Computed values

According to r2SCAN+rVV10, Ba2(ClO2)4·7H2O in C2/c has a shear modulus G of 15.5 GPa, a modulus of elasticity in tension of 40.0 GPa, a negative ratio of transverse to axial strain of 0.29, a calculated density of 2.92 g/cm³, an inverse volume compressibility of 31.4 GPa and a universal anisotropic index of 0.10.